Calculated properties

Mg2Sn2As3P [C2] by DFT (r2SCAN) → LTC in the direction of easiest heat flow at 300 K from the phonon Boltzmann equation at the r2SCAN level 14.06 W/(m K)
MgZnSeS [P3m1] by r2SCAN+rVV10 → LTC in the direction of easiest heat flow at 300 K from the phonon Boltzmann equation at the r2SCAN level 18.90 W/(m K)
alpha-La2S3 by r2SCAN+rVV10 → LTC in the direction of easiest heat flow at 300 K from the phonon Boltzmann equation at the r2SCAN level 3.85 W/(m K)
ZnMnCr4S8 [F-43m], temperature: 300 by DFT (r2SCAN) (remark: without scattering by spins) → LTC in the direction of easiest heat flow at 300 K from the phonon Boltzmann equation at the r2SCAN level 17.31 W/(m K), direction-averaged phonon thermal conductivity of the isotopically pure crystal at 300 K from the Boltzmann transport equation with r2SCAN 17.65 W/(m K), aa component of the lattice thermal conductivity tensor at 300 K (BTE with r2SCAN force constants) 17.31 W/(m K), lattice thermal cond. κ_latt ∥ b (T = 300 K, r2SCAN, Boltzmann eq.) 17.31 W/(m K), κ_ph ∥ c (300 K, BTE, r2SCAN) 17.31 W/(m K)
MgHg2Te3 [Imm2], temperature: 300 by DFT (r2SCAN) → LTC in the direction of easiest heat flow at 300 K from the phonon Boltzmann equation at the r2SCAN level 0.89 W/(m K), direction-averaged phonon thermal conductivity of the isotopically pure crystal at 300 K from the Boltzmann transport equation with r2SCAN 0.75 W/(m K), r2SCAN BTE 4ph share of heat-carrying phonon scattering at T = 300 K 32.5 %, phonon MFP at 50% of cumulative κ_L at 300 K from the Boltzmann transport equation with r2SCAN 44.3 nm, aa component of the lattice thermal conductivity tensor at 300 K (BTE with r2SCAN force constants) 0.89 W/(m K), lattice thermal cond. κ_latt ∥ b (T = 300 K, r2SCAN, Boltzmann eq.) 0.58 W/(m K)
ordered Hg0.25Zn0.75Te [Pmn21] by DFT (r2SCAN) → LTC in the direction of easiest heat flow at 300 K from the phonon Boltzmann equation at the r2SCAN level 2.95 W/(m K), relative increase in r²SCAN κ_lat at T = 300 K on removing phonon-isotope scattering 1.2 %
chalcopyrite CdSiAs2 by r2SCAN+rVV10 → LTC in the direction of easiest heat flow at 300 K from the phonon Boltzmann equation at the r2SCAN level 7.68 W/(m K)
LiNO3 [R-3c] by r2SCAN+rVV10 → LTC in the direction of easiest heat flow at 300 K from the phonon Boltzmann equation at the r2SCAN level 3.78 W/(m K)